DFT results

Si(110)–SiO$_{2}$ interface model 2, Si atom (bonded to 4 O at 1.60 to 1.62 Å; 4.6 Å into the amorphous SiO2 from the interface) in a stack by r²SCAN ΔSCF on HSE06 geometries (remark: atoms' shifts narrowly missed their lab check; one small model of the interface; the frozen core made Si's shifts 12% too large in test molecules; includes this model's interface dipole) => Si 2p CLS vs. mean BE inside the Si 4.11 eV
SiO$_{2}$-covered 4H-SiC(11$\bar{2}$0), Si atom (bonded to 1 O at 1.65 Å and 3 C at 1.84 to 1.90 Å; 0.8 Å into the 4H-SiC from the interface) in a stack by r²SCAN ΔSCF on HSE06 geometries (remark: atoms' shifts narrowly missed their lab check; one small model of the interface; the frozen core made Si's shifts 12% too large in test molecules) => silicon 2p binding energy minus its average over the interior of the 4H-SiC 0.60 eV
diamond cubic Si in Fd-3m, In on Si's site next to interstitial C, charge -1, atom: Si with 1 C at 1.78 Å, 3 Si at 2.32 to 2.46 Å and 1 In at 2.71 Å, 1.8 Å from the defect by HSE06 ΔSCF on r²SCAN geometries (remark: such values missed their lab check; one k-point can split like atoms by about 0.3 eV; the frozen core may make Si's shifts 10 to 20% too large) => Si 2p binding energy shift with respect to the pristine bulk -0.24 eV